Calculated properties

reaction Ir(cyclo[CCH2CH2CHCHCH2CH2CH])* → Ir* + cyclo[CCH2CH2CHCHCH2CH2CH]* on Si-terminated IrSi(011) (axes b < a < c) by RPBE//rev-vdW-DF2 (remark: this method puts whole depositions too far uphill) => reaction energy at infinite separation of the adsorbed species 1.76 eV